DFT results

[r2SCAN] Mg2Nb5Ir5Zn3Sb2 (Imm2): rigidity modulus = 72 GPa, Young modulus = 190 GPa
[an estimate of Ce³⁺'s light (r2SCAN+U ΔSCF and a learned potential's force constants, scaled to measurement)] Sr2LaAlO5 (Fmmm): estimated Eem (Ce³⁺, 5d→4f) = 2.22 eV
[r2SCAN] Zn2RhV3O8 (R-3m): maximum magnetic moment on an individual atom = 1.50 μB, magnetization = 0.00 T, energy advantage of parallel spin alignment over the best alternative arrangement = -4.2 meV per magnetic atom
[r2SCAN] SiO2 (Ibam): crystal density = 2.57 g/cm^3, formation energy with respect to competing phases = -386 meV per atom, cohesive energy = 6.47 eV per atom [experimental value: SiO2 (hexagonal quartz-like): density = 2.65 g/cm³; SiO2 (phase not stated): cohesive energy = 6.24 eV per atom (atomization enthalpy at 298 K, from measured heats, thermochemical cycle)]
[r2SCAN] Pt3In3Ge4 (Im-3m): net magnetic moment μ = 0.00 μB per atom
[r2SCAN] ordered CdTe0.5S0.5 (Pna21): crystal density = 5.33 g/cm^3, formation energy with respect to competing phases = 18 meV per atom, cohesive energy = 2.51 eV per atom
[r2SCAN] ThGe2 (Cmcm): mean energy for a set of vacant lattice sites = 1.71 eV
[r2SCAN+rVV10] ZnPd3F8 (Cmmm): maximum magnetic moment on an individual atom = 1.38 μB, magnetization = 0.00 T
[r2SCAN] ZnTiTeO6 (P312): volume = 11.1 A^3/atom
[HSE06] InSe (P-3m1): computed lowest direct bandgap = 0.72 eV, computed band gap with SOC = 0.70 eV [experimental value: InSe (hexagonal layered): smallest direct gap = 1.4 eV; InSe (phase not stated): band gap = 1.26 eV (direct)]
[r2SCAN] Pr2Ti3O9 (C2) (remark: 4f moments left out): net magnetic moment μ = 0.00 μB per atom
[HSE06] GeWO4 (P213): heat of formation = -1.76 eV per atom
[r2SCAN] BaAu2SnS4 (C2221): bulk modulus B0 = 33 GPa
[r2SCAN] RbKLi2Mn4As4 (P4/nmm): net magnetic moment μ = 0.00 μB per atom
[r2SCAN+rVV10] HgGa2SnAsP3 (Cm): heat of formation = -0.23 eV per atom
[r2SCAN] Ti5O (C2/c), (11-1)-oriented surface: surface formation energy = 2.29 J/m^2
[PBEsol] Hf4CuAu3 (Pmm2), (010)-oriented surface: surface formation energy = 2.00 J/m^2
[HSE06] ScGeS3 (R-3): computed bandgap energy = 2.02 eV
[HSE06, as a correction to r2SCAN+U+rVV10] WMo2O6 (P42/mnm), (110)-oriented surface (remark: about 0.5 eV less on a face of like energy; the crystal distorts in a learned potential): HSE06 ionisation potential (IP) = 5.95 eV, HSE06 electron affinity of the most stable surface = 4.70 eV
[HSE06] Sn5(PO4)6 (R3): computed bandgap energy = 5.29 eV
[r2SCAN] VMnCo3Si (R3m), (10-11)-oriented surface: surface formation energy = 2.36 J/m^2
[r2SCAN+rVV10] CsIr4Al3Ge (P4/nmm), (001)-oriented surface: surface formation energy = 0.11 J/m^2
[r2SCAN] Ti5Hg3B4CN (P3m1): heat of formation = -0.93 eV per atom
[r2SCAN] Pr2Pt6Ga (P63/mmc) (remark: 4f moments left out): net magnetic moment μ = 0.00 μB per atom
[r2SCAN] HgS (Pm-3n): crystal density = 5.98 g/cm^3, formation energy with respect to competing phases = 122 meV per atom, cohesive energy = 1.81 eV per atom [experimental value: HgS (phase not stated): density = 7.73 g/cm³, cohesive energy = 2.04 eV per atom (298 K)]
[r2SCAN] Ta19O20 (I41/amd): degree of elongation of the equilibrium particle shape = 1, equilibrium morphology flatness = 2.7, Wulff area ratio A_{hkl}/A_total for the dominant form = 57 %, area-weighted mean surface energy from the Wulff construction = 1.14 J/m^2, formation energy ΔEf for a 5 nm crystallite = -2.073 eV per atom, sphericity of the Wulff shape = 0.73
[r2SCAN] Ti2VSn2C2 (P-3m1): net magnetic moment μ = 0.00 μB per atom
[HSE06] Zn3Si2P2Se4 (I-42d): computed lowest direct bandgap = 2.68 eV, computed band gap with SOC = 2.59 eV
[LDA] L12 YAl3 (Pm-3m): volume = 18.3 A^3/atom
[r2SCAN] GdCu18In9Ga8O36 (P-3m1): rigidity modulus = 45 GPa, Young modulus = 123 GPa
[r2SCAN] Ni4Zn6Si2H (Fd-3m): net magnetic moment μ = 0.00 μB per atom
[r2SCAN+rVV10] Nb2C (P-3m1), (01-13) surface: surface formation energy = 3.09 J/m^2